DFT results

W2Al5 (P4/mbm), (100) surface, 4.6 Å film by PET-OMat-S (machine-learned potential) -> surface formation energy 1.89 J/m2